LDA run on Bi₃SbSe₆, two-dimensional (2D) nanosheet finished: electron affinity (EA) = 5.1 eV
PBEsol run on ferroelectric NbLiO₃, (11-20)-oriented surface, film 5.1 angstroms in thickness finished: electron affinity (EA) = 2.8 eV [observed: NbLiO3 (R3c): electron affinity 1.5 eV]
PBEsol run on PtZrSnSe6, sheet finished: electron affinity (EA) = 5.0 eV
rev-vdW-DF2 run on BiSbSeTe₂ (#160), two-dimensional (2D) nanosheet, 2 layers thick (remark: doubtful) finished: electron affinity (EA) = 4.7 eV
PBE+D4 run on InGaO₃ (#148), (0001)-oriented surface, film 18.8 angstroms in thickness finished: electron affinity (EA) = 4.4 eV
PBE run on NbLaBa₂O₆ (#12), (010)-oriented surface, film 6.1 angstroms in thickness finished: electron affinity (EA) = 2.4 eV
LDA run on cotunnite-type CaF₂, (010)-oriented surface, film 8.9 angstroms in thickness finished: electron affinity (EA) = 0.8 eV
LAK run on zinc-blende GaP, (110)-oriented surface, film 5.8 angstroms in thickness finished: electron affinity (EA) = 4.8 eV [observed: electron affinity 3.45 eV (single crystal, (110) face, cleaved surface, approximate preliminary value, photoemission)]
r2SCAN run on SiO₂, slab model of the (0001) surface, ~7 Å thick finished: electron affinity (EA) = 4.7 eV
HSE06 run on WCs₂Cl₆, slab model of the (110) surface, roughly 7 Å in thickness, outermost Cl sites occupied by F finished: electron affinity (EA) = 3.3 eV
HSE06@PBE run on SnSSe (#156), two-dimensional (2D) nanosheet, 2 layers thick finished: electron affinity (EA) = 5.3 eV
r2SCAN run on NbLaO₄ (#88), (001)-oriented surface, film 11.7 angstroms in thickness finished: electron affinity (EA) = 2.9 eV
rev-vdW-DF2 run on MoSeTe (P-3m1), sheet, 3 layers (remark: doubtful) finished: electron affinity (EA) = 4.6 eV
PBE+D3(BJ) run on Sb₂Te₃ (#166), two-dimensional (2D) nanosheet, 2 layers thick finished: electron affinity (EA) = 4.2 eV
HSE06+D3(BJ) run on Ga₃As₂Sb (#44), (010)-oriented surface, film 18.8 angstroms in thickness finished: electron affinity (EA) = 3.9 eV
HSE03 run on GaS, substitutional arsenic on the sulfur site in a sheet, biaxial strain ε∥ = +1.2%, As doping level 12.5% (remark: doubtful) finished: electron affinity (EA) = 5.7 eV